{"formula": "SrAu2SnSe4", "sg": "C2221, #20", "xc": "r2SCAN", "density [g/cm³]": 6.88, "energy above competing phases [meV/atom]": 5, "cohesive energy [eV/atom]": 3.53}
{"formula": "delafossite LaCuO2", "sg": "R-3m, #166", "xc": "optB86b-vdW", "density [g/cm³]": 5.40, "energy above competing phases [meV/atom]": 30}
{"formula": "MgNiF6", "sg": "R-3", "xc": "r2SCAN+rVV10", "density [g/cm³]": 3.84, "energy above competing phases [meV/atom]": -81, "cohesive energy [eV/atom]": 4.04}
{"formula": "Re2Si3", "sg": "I4/mmm, #139", "xc": "r2SCAN", "density [g/cm³]": 11.71, "energy above competing phases [meV/atom]": 73, "cohesive energy [eV/atom]": 6.14, "states at Fermi level [per eV per atom]": 0.16}
{"formula": "PtGaGe", "sg": "F-43m", "xc": "r2SCAN", "density [g/cm³]": 10.55, "energy above competing phases [meV/atom]": -1, "cohesive energy [eV/atom]": 4.62, "states at Fermi level [per eV per atom]": 0.31}
{"formula": "LiMnPtSn", "sg": "F-43m, #216", "xc": "r2SCAN", "density [g/cm³]": 9.77, "energy above competing phases [meV/atom]": -39, "cohesive energy [eV/atom]": 4.04, "states at Fermi level [per eV per atom]": 0.24}
{"formula": "In2HfTe4", "sg": "P-3m1", "xc": "r2SCAN+rVV10", "density [g/cm³]": 6.49, "energy above competing phases [meV/atom]": 31, "cohesive energy [eV/atom]": 3.78}
{"formula": "L12 YPt3", "sg": "Pm-3m, #221", "xc": "r2SCAN", "density [g/cm³]": 16.28, "energy above competing phases [meV/atom]": -59, "cohesive energy [eV/atom]": 6.33, "states at Fermi level [per eV per atom]": 0.72}